Calculations on monoclinic Sb₆SSe₄Te₄ [Cm] with rVV10 yield a formation energy per atom of -0.22 eV per atom.
Calculations on Sn2Ge3Se2Te3 [Cm] with SevenNet-0 (machine-learned potential) yield a formation energy per atom of -0.24 eV per atom.
Calculations on monoclinic NbTiGe₂Si₂ [C2] with SevenNet-0 (machine-learned potential) yield a formation energy per atom of -0.49 eV per atom.
With PET-OMAD-S (machine-learned potential), we obtain for In2GaAlP4 [Amm2] a formation energy per atom of -0.33 eV per atom.
Calculations on InAlSe3 [Cc] with r²SCAN+D3(BJ) (remark: doubtful: it includes the strain energy of another functional's geometry) yield a formation energy per atom of -0.83 eV per atom.
Calculations on NbWS4 [Cm] with RPBE (remark: doubtful: it includes the strain energy of another functional's geometry) yield a formation energy per atom of -0.75 eV per atom.
Calculations on orthorhombic Al₅P₂As₂Sb [Imm2] with r²SCAN yield a formation energy per atom of -0.56 eV per atom.
With PBEsol, we obtain for tetragonal LaSi₂TaO₈ [I4̄m2] a formation energy per atom of -2.87 eV per atom.